{"compound": "PbZn3Se2Te2", "space_group": "Cm, monoclinic", "method": "DFT-LDA", "D(E) averaged from about 0.2 eV below to about 0.2 eV above E_F [states/eV per atom]": 0.218}
{"compound": "InAlP2", "space_group": "P-4m2", "method": "PET-OMAD-S (machine-learned potential)", "frequency of the lowest Γ-point optical mode (negative values denote imaginary frequencies) [1/cm]": 58.11}
{"compound": "K2AlH5", "space_group": "P4/mmm, tetragonal", "method": "PBEsol+D3(BJ)", "remark": "without LO-TO splitting", "highest Γ-point phonon frequency [1/cm]": 1574}
{"compound": "LiBSe2", "space_group": "I-42d, tetragonal", "system": "external pressure of 4.5 GPa", "method": "r²SCAN", "remark": "without LO-TO splitting", "highest Γ-point phonon frequency [1/cm]": 641}
{"compound": "Sr2CN2O", "space_group": "R-3m", "method": "MS1", "hole conductivity effective mass (directional harmonic mean) [m0]": 1.056}
{"compound": "La2GaSi2Ge", "space_group": "P-6m2, hexagonal", "system": "in the unit cell of La2GaAl2Ge", "method": "DFT-LDA", "D(E) averaged from about 0.2 eV below to about 0.2 eV above E_F [states/eV per atom]": 0.647}
{"compound": "CaCdSi", "space_group": "P6_3/mmc, hexagonal", "method": "r²SCAN", "remark": "without LO-TO splitting", "highest Γ-point phonon frequency [1/cm]": 295}
{"compound": "scandium(III) sulfide", "space_group": "R-3c, rhombohedral", "method": "GGA-PBEsol", "frequency of the lowest Γ-point optical mode (negative values denote imaginary frequencies) [1/cm]": 106.3, "mean clamped-ion dielectric constant": 8.778, "zero-frequency electronic refractive index (directional average)": 2.963, "optical birefringence (extraordinary minus ordinary)": 0.035}
{"compound": "Nb3Ni", "space_group": "Pm-3n, cubic", "method": "HSE", "D(E) averaged from about 0.2 eV below to about 0.2 eV above E_F [states/eV per atom]": 0.807}
{"compound": "ZrCo2P2", "space_group": "P-3m1, trigonal", "system": "external pressure of 4.5 GPa", "method": "HSE", "D(E) averaged from about 0.2 eV below to about 0.2 eV above E_F [states/eV per atom]": 0.451}
{"compound": "gallium niobate", "space_group": "C2/m, monoclinic", "method": "HSE06+BSE", "lowest direct exciton binding energy [eV]": 1.021, "E_opt (first bright exciton) [eV]": 4.754, "refractive index at 589 nm including excitonic effects": 2.147}
{"compound": "ordered Mg0.25Cd0.5Hg0.25Se", "space_group": "I-42m, tetragonal", "system": "(001) biaxial strain, ε = +1.2%", "method": "HSE", "out-of-plane strain normal to (001) [%]": -1.671}